Yb2FeSbO7 (Imma) was studied in r2SCAN+U, where its average Bader volume of Yb equals 12.3 Å³, its average Bader volume of Fe equals 7.7 Å³, its average Bader volume of Sb equals 8.9 Å³ and its average Bader volume of O equals 12.8 Å³.